First-principles data

compound  system  method  shortest bond length Ti-O [Å]  longest bond length Ti-O [Å]  bond length Ti-O (to the adsorbate) [Å]
chlorinated rutile TiO2(110), with 2.6 terminal Cl and 2.6 bridging Cl per nm²  surface Ti atom (bonded to 5 O, and to O of the adsorbate; 2.5 Å below the adsorbate-free surface's top heavy atom) beside intact adsorbed HCOOH, coverage 0.87 × 10¹⁴ cm⁻²  r2SCAN+rVV10  1.92  1.99  2.05